trigonal Ti2MoSe2Te4 (P3m1, trigonal) | LDA | density of states within about 0.2 eV of the Fermi level 0.440 states/eV per atom
Mg2Y3 (P4/mmm) | optB88-vdW | density of states within about 0.2 eV of the Fermi level 1.312 states/eV per atom